Calculated properties

We ran HSE06 on a defect pair of P at the Si position and Sn at the Si position in low quartz (SiO2) (charge 0, spin 1/2, about C1 symmetry, nucleus: O with 1 P at 1.49 Å and 1 Sn at 2.17 Å, 2.17 Å from the atom with the most spin) and found that its isotropic ¹⁷O hyperfine coupling a is -147 MHz, its axial ¹⁷O hyperfine coupling b (A∥ = a + 2b) is -19.3 MHz, its quadrupole coupling eQVzz/h of ¹⁷O is -4.96 MHz, its field-gradient asymmetry η is 0.59, its net spin on the atom (in its Voronoi cell) is 0.137 electrons and its net s spin on the atom (in its PAW sphere) is 0.016 electrons.
We ran LAK on r2SCAN geometries on an O vacancy holding one H (charge 0; as H on metal; the missing O was bonded to 1 In, 1 Ga and 2 Zn; nearest metals Ga at 1.8 Å, Zn at 1.9 Å, Zn at 2.2 Å, In at 2.4 Å and Zn at 3.4 Å) in amorphous InGaZnO4 quenched at 270 K/ps (remark: not checked against measurements; a learned potential made the glass; it may ionize in a larger cell; this form is never the stable one in HSE06) and found that its standard deviation of the whole ESR pattern from In, Ga and H hyperfine splittings is 147.5 mT, its standard deviation of the whole ESR pattern from In, Ga and H hyperfine splittings (without the nucleus that adds most) is 56.0 mT and its participation ratio of the spin (as a share of a cell of about 170 atoms) is 0.058.
We ran HSE06-D3(BJ)//r2SCAN+rVV10 on the etch step *Al + *NH2 + HBr(g) → *Al-Br + NH3(g) (HBr turning NH2 into NH3; once the site has reacted with 1 HBr) on slab of AlN(10-10) with one NH2 adsorbed at each top-layer Al site and one H at each top-layer N site (periodic slab with a lateral area of 0.93 nm²) (remark: the surface itself has a lower, rearranged form) and found that its theoretical gap of the thin slab with its surface states (after the step, with any gaseous product gone) is 4.54 eV, its highest occupied level of the slab (after the step, with any gaseous product gone, relative to vacuum) is -5.88 eV and its lowest unoccupied level of the slab (after the step, with any gaseous product gone, relative to vacuum) is -1.33 eV.
We ran optB88-vdW//rev-vdW-DF2 on the reaction SiH2Cl2* → SiHCl2* + H* on Si-terminated NbSi2(10-12) precovered with 7.8 CH3 per nm² (simulation cell of 1.53 nm² in the surface plane) (remark: not checked against measurements; the surface itself rearranges; it may split as it lands; may include a further rebuilding of the surface) and found that its reaction energy (each species adsorbed separately) is -0.33 eV.
We ran HSE06 ΔSCF on r2SCAN geometries on a defect pair of Mg at the Si position and N at the C position in 4H-SiC (4H polytype, charge -1, on the Si site with 4 C at 1.88 to 1.89 Å and the C site with 4 Si at 1.88 to 1.90 Å, atom: N with 3 Si at 1.82 Å and 1 Mg at 2.09 Å, part of the defect) (remark: such values missed their lab check) and found that its core-level N 1s binding-energy shift (relative to N on C's site at charge +1) is -1.68 eV.
We ran r²SCAN on wurtzite ZnO with Na on 16.7% of the cation sites and B on 16.7% of the cation sites (stress-free, one quasi-random Zn32Na8B8O48 cell) (remark: not checked against measurements) and found that its longitudinal sound speed along c at open circuit is 5.66 km/s.
We ran harmonic transition-state theory on RPBE//rev-vdW-DF2 on the reaction SiH2I2* → SiH2I* + I* on Si-terminated tetragonal MoSi2(112) precovered with 3.6 (Cp) per nm² (simulation cell of 1.65 nm² in the surface plane) (remark: the layer rearranges into a higher form than its reference, and a lower one may exist; the search may have missed a lower arrangement of the layer) and found that its log10 of the backward rate constant in s⁻¹ (300 °C, per site at unit coverages) is 6.2 and its log10 of the reaction probability per collision from the gas (300 °C, if the layer doesn't block it) is -24.5.
We ran PBE0-D3(BJ)//ωB97X-D3(BJ) on the gas-phase addition Mo((CH3)3CN)2Cl2 + BCl3 → Mo(BCl2NC(CH3)3)((CH3)3CN)Cl3 (remark: not checked against measurements) and found that its reaction enthalpy at 298 K is -65.4 kJ/mol.
We ran HSE06 on a complex of one oxygen vacancy and 2 hydrogen atoms near the interface of Al2O3 on Al0.25Ga0.75N(0001) (Al0.25Ga0.75N(0001)/a-Al2O3, Ga face, interface 1, distance 0.8 Å into a-Al2O3) (remark: one site in one model; the passivant doesn't stay bonded at the defect; includes a wider rearrangement of the stack; its depth differs with its charge; this method missed its lab check) and found that its transition level above valence band of Al0.25Ga0.75N (+4/+2) is 1.73 eV.
When interstitial F at the Σ7 (321)[-111] symmetric tilt grain boundary in CsCl-type NiAl (most stable site, one solute atom per 0.92 nm²) is calculated with r²SCAN, the Voronoi volume of the F solute is 13.4 Å³.
We ran r2SCAN+rVV10 on a 4-atom Mn cluster on Ru(0001) covered by a full monolayer of H in fcc hollow sites (non-reacted adsorption configuration) (remark: this method missed its lab check; a larger cell may hold a lower, longer shape; rests on an intact structure that is metastable against reacting with the surface) and found that its energy of the heaped or upright form less the flat-lying form is 1.02 eV.
When the etch step (*Ge)SiCl3 + Cl(g) → *Ge• + SiCl4(g) (Cl• breaking the last Si-Ge back bond, from the Si side; once the site has reacted with 2 Cl2) on Si0.5Ge0.5(100)-2×1 capped with one Cl per dimer atom (at a site where one Si atom starts bonded to Cl at 2.07, Cl at 2.07, Cl at 2.09, Cl at 2.68, Ge at 2.55 Å, 1.22 nm² cell) is calculated with HSE06-D3(BJ)//r2SCAN+rVV10 with a ωB97M-V cluster correction (remark: not checked against measurements; includes the strain of a crowded layer; one random arrangement of the alloy; without the halogen atom's spin-orbit coupling), the adsorption energy before reaction (negative if bound) is -0.29 eV.
We ran r²SCAN on an In atom (with a share of the trapped electrons; neighbours O at 2.21, 2.22, 2.23, 2.27 and 2.46 Å; nearest metal Ga at 3.02 Å; 5.73 Å from the defect) at an O vacancy holding one H (charge -1; as H on metal; the missing O was bonded to 2 In and 2 Zn; nearest metals Zn at 1.8 Å, Zn at 1.9 Å, In at 2.4 Å, In at 3.1 Å and Zn at 3.5 Å) in amorphous In-Ga-Zn oxide (In:Ga:Zn = 2:1:3) (remark: not checked against measurements; a learned potential made the glass; the structure isn't a minimum in HSE06; it may ionize in a larger cell; metals trap two of the electrons, and in HSE06 such forms are almost never as stable as charge +1; without the cell's charged background, about 0.2 eV higher per unit of positive charge; with the core hole its sign may differ) and found that its initial-state In 1s binding-energy shift (relative to its element's mean in the defect-free film) is 0.24 eV and its initial-state In 1s binding-energy shift (relative to the same atom without the defect) is -0.32 eV.
When the gas-phase protolysis TiCpCl3 + HCOOH → Ti(HCOO)Cl3 + CpH is calculated with ωB97X-D3(BJ), the Ti-C distance (reacting bond in the first reactant) is 2.32 Å, the Ti-C Mayer bond order (reacting bond in the first reactant) is 2.13, the Hirshfeld charge on the Ti in the first reactant is 0.35 e, the H-O distance (reacting bond in the second reactant) is 0.97 Å and the H-O Mayer bond order (reacting bond in the second reactant) is 0.95.
We ran r²SCAN on a freestanding 1.09 nm thick membrane with (110) surface orientation, made of Ru2Al3 (I4/mmm, tetragonal) (5-layer slab at 300 K, current in the [1-10] direction) (remark: not checked against measurements) and found that its ballistic conductance per width is 6.88 G₀/nm, its ballistic conductance per cross-sectional area is 0.490 ×10¹⁵ S/m², its ratio to the bulk's ballistic conductance per area is 0.954 and its ratio to the bulk's conductivity (at the same constant relaxation time) is 0.671.
When a Zn atom (bonded to 4 O; 3.33 Å from the defect) at an O vacancy (charge +2; the missing O was bonded to 2 Ga and 1 Zn; nearest metals Ga at 1.9 Å, Zn at 2.2 Å, Zn at 3.3 Å, Zn at 3.5 Å and Zn at 3.5 Å) in amorphous GaZnO_x (Ga/Zn = 1/5) is calculated with r²SCAN (remark: such values missed their lab check; a learned potential made the glass; includes a lasting rearrangement of the glass), the quadrupole coupling C_Q of ⁶⁷Zn is 11.3 MHz and the field-gradient asymmetry η is 0.46.
We ran PBEsol on HSE06 geometries on interstitial H (charge +1; 1.3 Å into the amorphous HfO2 from the interface; nearest its centre are H at 0.0 Å, O at 1.0 Å and O at 2.4 Å) in a stack of amorphous HfO2 film on amorphous SiO2 (remark: atoms' shifts narrowly missed their lab check; one small model of the interface; includes a wider rearrangement of the stack) and found that its initial-state O 1s binding-energy shift caused by the defect (one atom 3.6 Å from the defect's centre) is 0.27 eV.
When Rh at the Nb position in B-Nb2O5 is calculated with G0W0 from r2SCAN + r2SCAN relaxation energies (remark: less sure for a partly filled d or f shell; a charge may not be stable; the host's gap is unsure; not converged with the cell's size; not checked against measurements), the transition level above valence band (-1/-2) is 2.00 eV.
When a polar Pca2_1 Hf0.5Zr0.5O2(111) slab between the (0001) faces of two ruthenium electrodes shorted together (6 cation planes, ordered alloy film, hcp Ru strained in-plane to the film, monodomain with abrupt interfaces, P from cubic fluorite, top electrode's first atomic layer swapped entirely for W, up-polarized (toward the top interface)) is calculated with HSE06 band edges on the r2SCAN+rVV10 line-up (remark: this method missed its lab check; the film became distorted at an interface), the electron barrier (interface that the polarization points away from) is 2.17 eV, the electron barrier (interface that the polarization points toward) is 1.67 eV, the hole barrier (interface that the polarization points away from) is 3.57 eV and the hole barrier (interface that the polarization points toward) is 4.08 eV.
When Bi at the Hf position in HfN (Fm-3m, cubic) is calculated with r²SCAN (remark: not checked against measurements), the solution energy (against bulk Bi and bulk Hf) is 8.04 eV.
We ran PBEsol at r2SCAN's lattice on a defect pair of Zn at the Ga position and interstitial Li in GaAs (charge 0, C2v symmetry, local vibrational mode: the 2nd highest of 3) and found that its harmonic wavenumber (64-site cell, one k-point) is 381 cm-1.
We ran r2SCAN + T-matrix on Ru at the Zn position in ZnO (defect charge of +2) (remark: not checked against measurements; the defect's scattering is probably a little low; a charged defect's resonance can depend on the cell's size) and found that its lowest resonant phonon-scattering frequency (sharp or broad, from the scattering phase shifts) is 1.7 THz.
We ran rev-vdW-DF2 on the decomposition of adsorbed Si(CH3)3(OC(CH3)(CHC(CH3)(O))) to adsorbed acetylacetonate and adsorbed Si(CH3)3 on Co(0001) (acac: acetylacetonate) (remark: not checked against measurements) and found that its reaction energy (each species adsorbed separately) is 0.06 eV.
We ran r²SCAN on a regular Ge-O bond near the interface of GeO2 on Ge(001) (1.4 Å into the amorphous GeO2 from interface 1, total charge 0, reaction: among the atoms of Ge-O + H2O, a step that breaks Ge-O and O-H and forms Ge-O and O-H) (remark: one path at one site in one model; a more direct path may be much lower; more than one step, with one saddle converged; only H's modes are counted; not checked against measurements) and found that its zero-point correction to the forward barrier (with hydrogen) is -0.145 eV, its zero-point correction to the forward barrier (with deuterium) is -0.102 eV, its zero-point correction to the reverse barrier (with hydrogen) is -0.134 eV, its zero-point correction to the reverse barrier (with deuterium) is -0.095 eV, its zero-point correction to the reaction energy (with hydrogen) is -0.011 eV and its zero-point correction to the reaction energy (with deuterium) is -0.008 eV.
When interstitial H in non-crystalline In-Mg oxide of metal ratio In:Mg = 5:1 (sample average) is calculated with HSE06 (relaxed in HSE06) (remark: a learned potential made the glass; not checked against measurements; the RPA puts such levels lower in energy), the transition level below conduction band (+1/-1, between each charge's most stable site, counting only the hydride at -1) is -1.24 eV.
We ran HSE06 on an N atom (bonded to 3 Ga at 1.87 to 1.98 Å and 1 Al at 1.94 Å; 3.3 Å from the defect's centre; 4.2 Å into the Al0.25Ga0.75N from the interface at the N face (000-1) of GaN) at an N vacancy (charge +3; 4.1 Å into the Al0.25Ga0.75N from the interface at the N face (000-1) of GaN) in a stack of pseudomorphic Al0.25Ga0.75N layer on a GaN(0001) substrate (remark: one small model of the interface; the alloy is an ordered stand-in) and found that its intrinsic-atomic-orbital (IAO) charge of N (ground state) is -0.89 e.
When Li solute in Ni2Al3 (P-3m1, trigonal) (Δμi ≤ 0 and vacancy E_f ≥ 0 as the only bounds on the rich limits, no limits from other compounds) is calculated with r²SCAN (remark: this method missed its lab check; this route is in doubt), the equilibrium activation energy of diffusion by Ni vacancies, from its most stable site (Ni-rich) is 5.94 eV, the equilibrium activation energy of diffusion by Al vacancies, from its most stable site (Ni-rich) is 2.98 eV, the equilibrium activation energy of diffusion by Ni vacancies, from its most stable site (Al-rich) is 3.11 eV and the equilibrium activation energy of diffusion by Al vacancies, from its most stable site (Al-rich) is 5.47 eV.
When a surface Ti atom (bonded to 5 N, and to C of the adsorbate; 0.2 Å above the adsorbate-free surface's top heavy atom) beside the adsorbed product of the step AlMe2Cl → AlMeCl* + Me* on clean (100)-oriented TiN surface (coverage 0.86 × 10¹⁴ cm⁻²) is calculated with RPBE ΔSCF on r2SCAN+rVV10 geometries (remark: its lab check passed, but had no case like this; the program warned about the relaxation's electronic state; its calibration, in a metal, may not carry over; the product may have lower forms), the core-level Ti 2p3/2 binding energy (from the Fermi level, calibrated to one measured line) is 455.08 eV.
We ran transition-state theory on PBEsol with r2SCAN+rVV10's prefactor on a single In adatom at a square-microfacet (A-type) step on the Al(111) surface (remark: the same calculation in r2SCAN+rVV10 missed its lab check on barriers) and found that its rate per path of hopping along the step's foot (25 °C) is 8.3e+08 s⁻¹, its rate per path of hopping along the step's foot (100 °C) is 4e+09 s⁻¹, its rate per path of hopping along the step's foot (250 °C) is 2.4e+10 s⁻¹ and its rate per path of hopping along the step's foot (400 °C) is 6.4e+10 s⁻¹.
When RuSi (Pm-3m, cubic) (isotropic in-plane tensile strain, (110) orientation, out-of-plane lattice spacing optimized) is calculated with r²SCAN (remark: run without spin, though a magnetic state lies lower at the highest stress), the volume change (at 0.8% biaxial strain) is 0.8 %, the volume change (at 2% biaxial strain) is 2.1 % and the volume change (at 4% biaxial strain) is 4.5 %.
When the gas-phase proton-transfer reaction SiH2I2 + CH3CH2OH → SiH2IOCH2CH3 + HI is calculated with r2SCAN-D4//ωB97X-D3(BJ) (remark: the same calculation in ωB97M-V missed its lab check on activation energies), the activation enthalpy at 298 K (from separated reactants, singlet path) is 12.6 kJ/mol.
When a shorted capacitor of tetragonal (P4mm) PbZr0.5Ti0.5O3 (001) between V(001) electrodes (16 cation planes thick, ending in (Zr,Ti)O2 below and PbO above, ordered alloy, bcc V strained to fit the film, single domain) is calculated with LDA on r2SCAN+rVV10 geometries (remark: not checked against measurements; the electrode is strained by up to 5.3%; a band edge is near the Fermi level in r2SCAN+rVV10, so carriers may spill into the film; an interface reacted; carriers spilled into the film in r2SCAN+rVV10, so barriers and fields reflect a pinned band edge, not the interface; such voltages were far off in lab checks, mostly with the wrong sign), the built-in voltage (top electron barrier minus bottom, at zero displacement field) is 0.91 V.